At the HSE06 level, the Y-vacancy pair (Y_Zr–Va_O) in HfZrO4 in Pc, no. 7 (O position, neighbour shell 1 Hf + 2 Zr averaging 2.11 Å, spin moment 1 μB at q = -2, 0 μB at q = -3) (remark: one charge is never the lowest (negative U); the pair isn't bound at some charges; such energies were too low in their lab check) shows a vertical photoionisation energy for electron release from charge state -3 of 1.29 eV.

According to HSE06 ΔSCF on r²SCAN+rVV10 geometries, a Zr atom (in C6H18N3Zr; bonded to 3 N, and to 3 O of the surface) of the adsorbed product of the step Zr(NMe2)4 → Zr(NMe2)3* + NMe2* on clean (-111) face of HfO2 in the monoclinic phase (at a coverage of 0.76/nm²) (remark: its lab check passed, but had no case like this; its calibration, in a metal, may not carry over; the product may have lower forms; less sure for a transition metal in a compound) has a Zr 3d5/2 core ionization energy (relative to the vacuum level of the surface with no adsorbate, calibrated using one experimental peak) of 186.33 eV.

At the r²SCAN ΔSCF level, an added O atom (bonded to 4 Ti at 2.01 to 2.31 Å; 0.3 Å into the electrode from the electrode's outer plane) at O on N's site (0.3 Å into the electrode from the electrode's outer plane) in a stack of monoclinic HfO2(010) slab contacted on both sides by TiN(001), with a surplus of 7.5 O atoms nm⁻² (remark: atoms' shifts narrowly missed their lab check; one small model of the interface) shows an O 1s BE (vs. EF, calibrated to one measured line) of 530.19 eV.

At the HSE06 level, extra O atom at an interstitial site near the amorphous HfO2/amorphous InGaZnO4 interface (6.9 Å into the amorphous InGaZnO4 from interface 2, bonded to 1 In + 1 O + 1 Zn at charge 0, bonded to 1 Ga + 3 Zn at charge -2, Fermi level at the VBM of amorphous InGaZnO4, against O2 molecules) (remark: one site in one model; not checked against measurements) shows a ΔHf (q = 0) of 0.98 eV.

According to r2SCAN, Cl in an interstitial position (Cl_i) in NbAl3 in I4/mmm, no. 139 (most favorable position, Cl surrounded by 5 Al and 1 Nb atoms) has a QTAIM atomic charge q(Cl) of -1.46 e and a QTAIM atomic basin volume of Cl of 17.9 Å^3.

At the DD-PBE0 on HSE06 geometries level, the B-Mg pair (B_Si–Mg_Si) in 4H-SiC in P63mc, no. 186 (4H polytype, charge -1, spin 1, on the quasi-cubic site of Si and the quasi-cubic site of Si, about C1 symmetry, nucleus: B with 4 C at 1.67 to 1.78 Å, part of the defect, 1.67 Å from the atom with the most spin) (remark: the ground state is unsure; the sign means little, as η is near 1) shows a CQ(¹¹B) of -0.48 MHz.

At the HSE06 level, Y replacing Ge (Y_Ge) in hexagonal GeO2 (charge +2, spin 3/2, about C1 symmetry, nucleus: O with 1 Ge at 1.83 Å and 1 Y at 2.27 Å, 2.92 Å from the atom with the most spin) (remark: a lower, rearranged state exists; a state with opposed spins is lower; the ground state is unsure) shows a ¹⁷O Fermi contact term of -14.5 MHz, an anisotropic ¹⁷O hyperfine coupling constant b (A∥ = a + 2b) of -43.4 MHz, a ¹⁷O NQCC of -14.2 MHz, an electric field gradient asymmetry parameter of 0.55, a spin-up minus spin-down electron count in the atom's Voronoi cell of 0.882 electrons and an integrated s spin density inside the atomic PAW sphere of 0.012 electrons.

At the r²SCAN+rVV10 level, a near-interface V_S–Cl defect in an a-HfO2/ML WS2 stack (within 1L WS2, 1.5 Å away from interface no. 1) (remark: one site in one model; not checked against measurements) shows a reaction energy for passivation exchanging atoms with gas-phase Cl2, Fermi level at mid-gap of monolayer WS2, exothermic negative of -2.38 eV and a passivation reaction energy (negative if exothermic) from HCl, releasing 1/2 H2 (Fermi level at mid-gap of monolayer WS2) of -1.42 eV.

According to harmonic transition-state theory on r²SCAN+rVV10//rev-vdW-DF2, N2O* → NO* + N* on Mo(110) precovered with 2.9 (CH3)3CN/nm² (slab cell with a surface area of 1.75 nm²) (remark: the same calculation in rev-vdW-DF2 missed its lab check on clean surfaces' barriers) has a log10(k_rev/s⁻¹) at 300 °C, per site at unit coverages of -11.9 and a log10(sr) at 300 °C, with sr the reactive sticking coefficient without blocking by the layer of 0.0.

At the RPBE//rev-vdW-DF2 level, the reaction Ru(dmpd)2* → Ru(CH3C(CH)CHC(CH2)CH3)(dmpd)* + H* on Ru(0001) (dmpd: 2,4-dimethylpentadienyl) shows an apparent activation energy relative to the gas-phase reactant of 1.31 eV.

At the r2SCAN level, a Ga atom (bonded to 4 O; 3.92 Å from the defect) at an O vacancy (charge 0; the missing O was bonded to 4 Zn; nearest metals Zn at 1.6 Å, Zn at 1.6 Å, Zn at 1.7 Å, Zn at 2.1 Å and Ga at 3.5 Å) in a-In–Ga–Zn–O with cation ratio In:Ga:Zn = 5:1:6 (remark: not checked against measurements; a learned potential made the glass; with the core hole its sign may differ) shows a Ga 1s binding energy shift in the initial-state approximation, relative to the Ga mean in the pristine film of 0.36 eV and an initial-state contribution to the Ga 1s binding energy shift, referenced to the same atom with no defect present of -0.04 eV.

According to optB88-vdW//rev-vdW-DF2, the reaction SiH3Cl* → SiH3* + Cl* on Si-terminated CoSi2(111) precovered with 2.7 Me-amd per nm² (1.49 nm² cell, Me-amd: N,N'-dimethylacetamidinate) (remark: the same calculation in rev-vdW-DF2 missed its lab check on clean surfaces' barriers; the layer has a lower arrangement that the search missed; the saddle is mainly another motion than the bond's breaking; the clean surface's cell may differ in width; it binds differently on the clean surface) has a transition-state energy relative to that on the clean surface, both referenced to the gas phase of -0.36 eV.

According to r2SCAN, carbon trapped by the silicon vacancy in NiSi2 in Fm-3m, no. 225 (4-fold Si-coordinated C, one Ni atom transferred from the Ni to the Si sublattice) (remark: not checked against measurements) has a ZPE-uncorrected E_bind(C_i–vacancy) with attraction taken as positive of 0.70 eV and a ZPE-corrected binding energy of interstitial carbon to the vacancy (positive for attraction) of 0.70 eV.

At the ωB97M-V/SMD//B3LYP-D4 level, the aqueous cleavage of the Si-N bond of Si(SiH3)2(NH2)-NHSiH3 (a cluster model of silicon-rich nitride) by F⁻ (3 added explicit waters, c(etchant) = 1 mol/L, along the associative path) (remark: this method missed its lab check; no saddle was found, so a constrained structure stands in for it) shows a ΔG(TS3, Si–N cleavage) vs. separated reactants at 25 °C of 77.9 kJ mol⁻¹.

At the binary-encounter-Bethe (BEB) theory on G0W0 levels//ωB97X-D3(BJ) level, gaseous ZnH(hmds) (name: (bis(trimethylsilyl)amido)hydridozinc) (remark: not checked against measurements) shows a total electron impact ionisation cross-section at 10 eV of 0.163 Å², a total electron impact ionisation cross-section at 12 eV of 1.14 Å², a total electron impact ionisation cross-section at 15 eV of 4.41 Å², a total electron impact ionisation cross-section at 20 eV of 11.8 Å², a total electron impact ionisation cross-section at 30 eV of 21.9 Å² and a total electron impact ionisation cross-section at 50 eV of 29.7 Å².

At the HSE06 level, the Be-Mg pair (Be_Ga–Mg_Ga) in wurtzite GaN (charge -1, spin 1/2, about C1 symmetry, nucleus: Be with 4 N at 1.79 to 1.83 Å, part of the defect, 1.83 Å from the atom with the most spin) shows an A_iso(⁹Be) of 4.58 MHz, a ⁹Be anisotropic hyperfine parameter b (A∥ = a + 2b) of -0.99 MHz, a beryllium-9 nuclear quadrupole coupling constant (NQCC) of 0.42 MHz, an electric field gradient asymmetry parameter of 0.37, a spin-up minus spin-down electron count in the atom's Voronoi cell of -0.004 electrons and an integrated s spin density inside the atomic PAW sphere of -0.003 electrons.